Computed values

Within HSE06 hybrid DFT, orthorhombic tridymite (O2Si) (C2221, no. 20) (+2.4% biaxial strain in the (010) plane, other dimensions held) is found to have a theoretical VBM–CBM gap of 7.28 eV. In experiments on unstrained O2Si (amorphous, fused silica), the band gap is 8.9 eV.
Cu2In3Ni (P3m1, no. 156) was studied in r2SCAN meta-GGA, where its ΔE_f equals 0.20 eV/atom.
Within mTASK, CsKSeTe (P3m1, no. 156) (+2.4% uniaxial strain along [11-20], other dimensions held) is found to have a harmonic average of the effective mass of holes over crystal directions of 2.881 m_e.
HfTi3CrC5 (R3m) was studied in PET-OMat-S (machine-learned potential) (remark: without LO-TO splitting), where its highest Γ-point phonon frequency equals 704 cm-1.